Simulation summary

Formula  Symmetry  System  Functional  Remark  Result
Hf$_2$SnS$_5$Se  P3m1  -  rev-vdW-DF2  -  directional harmonic mean hole mass ⟨1/m$_h$*⟩⁻¹ 0.306 m_0; median optical excitation energy 4.129 eV
InGaSTe  R3m  -  rev-vdW-DF2  -  directional harmonic mean hole mass ⟨1/m$_h$*⟩⁻¹ 0.231 m_0
germanium tetrabromide (GeBr$_4$)  I$\bar{4}$2m  at 1.5 GPa  r2SCAN+D3(BJ)  doubtful  directional harmonic mean hole mass ⟨1/m$_h$*⟩⁻¹ 1.570 m_0
ZrPtS4  C2/m  -  r2SCAN+D3(BJ)  -  directional harmonic mean hole mass ⟨1/m$_h$*⟩⁻¹ 0.857 m_0; E − E(P2/m ordering) -23.34 meV/atom
KMg$_4$Bi$_3$  P4/mmm  -  DFT-r2SCAN  -  directional harmonic mean hole mass ⟨1/m$_h$*⟩⁻¹ 0.376 m_0
Sr$_4$Bi$_2$Se  I4/mmm  -  TM  doubtful: the gap is so narrow that the bands may be inverted  directional harmonic mean hole mass ⟨1/m$_h$*⟩⁻¹ 0.125 m_0
C12H8AgN5O3  #5  pressurized to 4 GPa  HISS  doubtful  directional harmonic mean hole mass ⟨1/m$_h$*⟩⁻¹ 4.205 m_0
InSnCrCl$_6$  P3  +1.5% shear deformation between [1$\bar{1}$00] and [11$\bar{2}$0]  DFT-HSE06  doubtful  directional harmonic mean hole mass ⟨1/m$_h$*⟩⁻¹ 2.312 m_0
CH$_4$P$_2$O  P$\bar{4}$2$_1$m  at 3 GPa  r2SCAN+rVV10  -  directional harmonic mean hole mass ⟨1/m$_h$*⟩⁻¹ 1.016 m_0
InAl6P7  R3m  -2% uniaxial strain along [11-20]  DFT-r2SCAN  -  directional harmonic mean hole mass ⟨1/m$_h$*⟩⁻¹ 0.409 m_0; elastic strain energy 3.555 meV/atom; uniaxial stress (tension positive) -2.699 GPa
C$_{20}$H$_{12}$Br$_2$N$_4$O$_4$  Cc  -  MVS  -  directional harmonic mean hole mass ⟨1/m$_h$*⟩⁻¹ 3.571 m_0
Li$_3$NbSeTe$_3$  R3m  -  MGGAC  -  directional harmonic mean hole mass ⟨1/m$_h$*⟩⁻¹ 1.104 m_0
HfV2WO10  P4  at 10 GPa  DFT-r2SCAN  doubtful  directional harmonic mean hole mass ⟨1/m$_h$*⟩⁻¹ 0.568 m_0
Ag3NbS2Se2  Cmm2  -  vdW-DF-C09  -  directional harmonic mean hole mass ⟨1/m$_h$*⟩⁻¹ 0.688 m_0
KCNS  Pbcm  ε = +3% along [100], all other strain components zero  DFT-PBEsol  doubtful  directional harmonic mean hole mass ⟨1/m$_h$*⟩⁻¹ 1.565 m_0
Mg$_2$AgO$_6$I  R3  R3 chemical order, 88% hetero-pairs  DFT-r2SCAN  -  directional harmonic mean hole mass ⟨1/m$_h$*⟩⁻¹ 2.930 m_0; energy per atom referenced to the R3-ordered phase with 100% unlike pairs 12.94 meV/atom
Rb$_6$GaBAs$_4$  C2  in the Cs$_6$GaBAs$_4$ lattice  r2SCAN+D3(BJ)  -  directional harmonic mean hole mass ⟨1/m$_h$*⟩⁻¹ 1.949 m_0
AlGaP2Te4Se4  P1  +1% uniaxial strain along [100]  DFT-HSE06  doubtful  directional harmonic mean hole mass ⟨1/m$_h$*⟩⁻¹ 0.545 m_0
α-sodium monouranate  -  +1.5% shear deformation between [010] and [100]  DFT (LDA)  -  directional harmonic mean hole mass ⟨1/m$_h$*⟩⁻¹ 3.508 m_0; elastic strain energy 0.283 meV/atom; shearing stress (τ) 0.450 GPa
Cs$_2$InH$_5$  P4/mmm  ε = +2% along [110], all other strain components zero  TASK  -  directional harmonic mean hole mass ⟨1/m$_h$*⟩⁻¹ 1.122 m_0
Mg4In2AsPN8  Pm  -  DFT-r2SCAN  doubtful  directional harmonic mean hole mass ⟨1/m$_h$*⟩⁻¹ 1.592 m_0
monoclinic scandium oxyfluoride  P2$_1$/c  biaxially strained by -1% in the (001) plane  DFT-PBEsol  doubtful  directional harmonic mean hole mass ⟨1/m$_h$*⟩⁻¹ 1.885 m_0
GaTlF$_6$  R$\bar{3}$  -  revTPSS  doubtful  directional harmonic mean hole mass ⟨1/m$_h$*⟩⁻¹ 2.762 m_0
BaMg$_2$Si$_2$O$_7$  C2/c  +2% axial strain in the [100] direction  DFT-PBEsol  -  directional harmonic mean hole mass ⟨1/m$_h$*⟩⁻¹ 5.975 m_0; elastic strain energy 1.038 meV/atom; uniaxial stress (tension positive) 1.239 GPa
germanium disulfide (GeS$_2$)  P4$_2$/nmc  at 1 GPa  DFT-r2SCAN  -  directional harmonic mean hole mass ⟨1/m$_h$*⟩⁻¹ 1.093 m_0
Ag3SO4F  P-43m  -1.2% biaxial strain in the (001) plane  DFT (LDA)  -  directional harmonic mean hole mass ⟨1/m$_h$*⟩⁻¹ 1.264 m_0; elastic strain energy 0.499 meV/atom; direction-averaged in-plane stress σ$_{ip}$ (positive for tension) -0.528 GPa
Ag3P11  Cm  -4.5% biaxial strain in the (001) plane  mTASK  -  directional harmonic mean hole mass ⟨1/m$_h$*⟩⁻¹ 0.329 m_0
Sr2Sc2O5  P4/mmm  -3% uniaxial strain along [100], other dimensions held  vdW-DF2  -  directional harmonic mean hole mass ⟨1/m$_h$*⟩⁻¹ 1.243 m_0; elastic strain energy 6.522 meV/atom; uniaxial stress (tension positive) -4.449 GPa
CH$_7$Ga$_3$O  P$\bar{1}$  -  rVV10  doubtful  directional harmonic mean hole mass ⟨1/m$_h$*⟩⁻¹ 0.972 m_0
As$_2$S$_2$Se  R3m  biaxially strained by -0.5% in the (0001) plane  HSE06+D3  doubtful  directional harmonic mean hole mass ⟨1/m$_h$*⟩⁻¹ 0.458 m_0
lithium cyanide (LiCN)  Pnma  +1.2% shear deformation between [001] and [010]  DFT-HSE06  doubtful  directional harmonic mean hole mass ⟨1/m$_h$*⟩⁻¹ 4.559 m_0
SrMoTeO$_6$  P312  -  MS-PBEl  -  directional harmonic mean hole mass ⟨1/m$_h$*⟩⁻¹ 1.500 m_0